DFT results

| Formula | Symmetry | System | Theory | Remark | Result |
|---|---|---|---|---|---|
| wurtsalt ZnZrN2 | P3m1, #156 | N_Zn | r2SCAN with HSE06 band edges | - | unpaired electron count at charge +3 0.00; unpaired electron count at charge -1 0.00; unpaired electron count at charge -2 1; unpaired electron count at charge -3 0.00 |
| rhombohedral As1 Ga1 S1 Zn1 | R3m, #160 | V_Zn | r2SCAN with HSE06 band edges | further charges may be stable | unpaired electron count at charge -1 1; unpaired electron count at charge -2 0.00 |
| MgZn3S4 | P-43m | Zn vacancy | r2SCAN with HSE06 band edges | further charges may be stable | unpaired electron count at charge +3 1; unpaired electron count at charge +2 0.00; unpaired electron count at charge 0 0.00; unpaired electron count at charge -1 1; unpaired electron count at charge -2 0.00 |
| SrSnF6 | Fm-3m | interstitial F | r2SCAN with HSE06 band edges | - | unpaired electron count at charge +1 0.00; unpaired electron count at charge 0 1; unpaired electron count at charge -1 0.00 |
| rhombohedral Al1 B3 Ba3 O9 | R-3, #148 | Si_Al, Wyckoff site 3b, x = 0, y = 0, z = 0.5 | r2SCAN with HSE06 band edges | - | unpaired electron count at charge +1 0.00; unpaired electron count at charge 0 1; unpaired electron count at charge -1 0.00 |
| orthorhombic Al2 O5 Si1 | Pnnm, #58 | Si_Al, 4g site at (0.13, 0.36, 0) | r2SCAN with HSE06 band edges | further charges may be stable | unpaired electron count at charge +1 0.00; unpaired electron count at charge 0 1 |
| monoclinic Nb2 O8 Zn1 Zr1 | P2, #3 | Zr_Zn | r2SCAN with HSE06 band edges | further charges may be stable | unpaired electron count at charge +2 0.00; unpaired electron count at charge +1 1 |
| monoclinic Ga2 In1 Te3 | C2/m, #12 | V_Te, 4i site at (0.47, 0, 0.68) | r2SCAN+rVV10 with HSE06 band edges | - | unpaired electron count at charge 0 0.00; unpaired electron count at charge -1 1; unpaired electron count at charge -2 0.00 |